We ran r2SCAN+rVV10 on hexagonal Pd₂SbPo [P6̄m2, no. 187] and found that its crystal density is 10.32 g/cm³, its cohesive energy per atom is 3.88 eV/atom and its density of states at the Fermi energy is 0.46 per eV per atom. We ran r²SCAN on cubic Pd₆ThPr [Fm3̄m, no. 225] and found that its crystal density is 11.46 g/cm³, its formation energy with respect to competing phases is -7 meV per atom and its density of states at the Fermi energy is 0.14 per eV per atom. When BeZnSi2As4 [I-4] is calculated with r²SCAN, the crystal density is 4.42 g/cm³, the formation energy with respect to competing phases is 9 meV per atom and the cohesive energy per atom is 3.53 eV/atom. We ran rev-vdW-DF2 on gray As and found that its crystal density is 5.60 g/cm³, its formation energy with respect to competing phases is 0 meV per atom and its density of states at the Fermi energy is 0.09 per eV per atom. As measured, it has a density of 5720 kg/m³ (gray, rhombohedral, 293 K). We ran r²SCAN on trigonal Co₃MnGe₂ [P3̄m1, no. 164] and found that its crystal density is 8.90 g/cm³, its formation energy with respect to competing phases is 52 meV per atom, its cohesive energy per atom is 4.34 eV/atom and its density of states at the Fermi energy is 0.32 per eV per atom. When 1T-PdS₂ is calculated with optB86b-vdW, the crystal density is 5.49 g/cm³, the formation energy with respect to competing phases is 50 meV per atom and the density of states at the Fermi energy is 0.34 per eV per atom. Measurements on PdS2 (orthorhombic, Pbca) find a density of 4.71 g/cm³. We ran r2SCAN+rVV10 on tetragonal Bi₃AlIn₂ [I4̄m2, no. 119] and found that its crystal density is 6.84 g/cm³, its formation energy with respect to competing phases is 16 meV per atom, its cohesive energy per atom is 2.79 eV/atom and its density of states at the Fermi energy is 0.01 per eV per atom. When tetragonal Ta₃ZrC₄ [I4/mmm, no. 139] is calculated with r²SCAN, the crystal density is 12.30 g/cm³, the formation energy with respect to competing phases is 17 meV per atom, the cohesive energy per atom is 8.28 eV/atom and the density of states at the Fermi energy is 0.29 per eV per atom. When tetragonal MoCdTeO₆ [P4̄2₁m, no. 113] is calculated with r²SCAN, the crystal density is 5.62 g/cm³, the formation energy with respect to competing phases is 0 meV per atom and the cohesive energy per atom is 4.53 eV/atom. Measurements on it find a density of 5.59 g/cm³ (tetragonal, directly measured density). When tetragonal AlFe₈ [I4/mmm, no. 139] is calculated with r²SCAN, the crystal density is 7.34 g/cm³, the formation energy with respect to competing phases is 28 meV per atom, the cohesive energy per atom is 4.61 eV/atom and the density of states at the Fermi energy is 0.62 per eV per atom. We ran r2SCAN+rVV10 on GaSnBi [I4mm] and found that its crystal density is 8.68 g/cm³, its formation energy with respect to competing phases is 185 meV per atom, its cohesive energy per atom is 2.83 eV/atom and its density of states at the Fermi energy is 0.43 per eV per atom. When rhombohedral PdBa₄O₆ [R3̄c, no. 167] is calculated with r²SCAN, the crystal density is 6.51 g/cm³, the formation energy with respect to competing phases is -12 meV per atom and the cohesive energy per atom is 4.98 eV/atom. When orthorhombic ReScSi [Pnma, no. 62] is calculated with r²SCAN, the crystal density is 9.00 g/cm³, the formation energy with respect to competing phases is -35 meV per atom, the cohesive energy per atom is 6.11 eV/atom and the density of states at the Fermi energy is 0.38 per eV per atom. We ran r²SCAN on SrCaPrSbO6 [P-1] and found that its crystal density is 5.60 g/cm³ and its formation energy with respect to competing phases is 40 meV per atom. When triclinic LiMnPO₅H [P1̄, no. 2] is calculated with r²SCAN, the crystal density is 3.34 g/cm³, the formation energy with respect to competing phases is -2 meV per atom and the cohesive energy per atom is 4.92 eV/atom. When triclinic Nb₃Bi₂Sr₃O₁₄ [P1̄, no. 2] is calculated with r²SCAN, the crystal density is 5.70 g/cm³, the formation energy with respect to competing phases is 98 meV per atom and the cohesive energy per atom is 5.74 eV/atom. When B2 ScAl [Pm-3m] is calculated with r2SCAN+rVV10, the crystal density is 3.14 g/cm³, the formation energy with respect to competing phases is -22 meV per atom, the cohesive energy per atom is 4.46 eV/atom and the density of states at the Fermi energy is 0.36 per eV per atom. We ran optB86b-vdW on Zn5Se4S [R3m] and found that its crystal density is 5.01 g/cm³ and its formation energy with respect to competing phases is 8 meV per atom. When monoclinic Cr₂YAsO₈ [Cm, no. 8] is calculated with r2SCAN+U, the crystal density is 4.06 g/cm³ and the formation energy with respect to competing phases is 297 meV per atom. We ran r²SCAN on rhombohedral Ta₂Ba₃O₈ [R3̄m, no. 166] and found that its crystal density is 6.59 g/cm³, its formation energy with respect to competing phases is 51 meV per atom and its cohesive energy per atom is 6.68 eV/atom. When monoclinic RuTiCa₂O₆ [P2₁/c, no. 14] is calculated with r²SCAN, the crystal density is 4.80 g/cm³, the formation energy with respect to competing phases is 5 meV per atom, the cohesive energy per atom is 5.98 eV/atom and the density of states at the Fermi energy is 0.26 per eV per atom. We ran r²SCAN on monoclinic Ga₂SrAs₂ [P2/m, no. 10] and found that its crystal density is 5.14 g/cm³, its formation energy with respect to competing phases is -22 meV per atom and its cohesive energy per atom is 3.42 eV/atom. Measurements on Ga2SrAs2 (P2/m) find a density of 5.175 g/cm³ (monoclinic, 200 K, X-ray density). We ran r²SCAN on orthorhombic Cu₂GeTe₂Se [Imm2, no. 44] and found that its crystal density is 5.90 g/cm³, its formation energy with respect to competing phases is 29 meV per atom, its cohesive energy per atom is 3.28 eV/atom and its density of states at the Fermi energy is 0.20 per eV per atom. We ran r²SCAN on tetragonal Al₅Mn₂Ti [I4/mmm, no. 139] and found that its crystal density is 4.18 g/cm³, its formation energy with respect to competing phases is -7 meV per atom, its cohesive energy per atom is 4.03 eV/atom and its density of states at the Fermi energy is 0.28 per eV per atom.